r2SCAN meta-GGA run on orthorhombic magnesium tin nitride finished: ρ_calc = 5.10 g/cm^3, energy of cohesion = 4.14 eV atom⁻¹